First-principles data

HSE06 hybrid DFT gives Ag3O4Ta (C2/c, monoclinic) a calculated smallest valence-to-conduction band separation at the same k-point of 2.27 eV.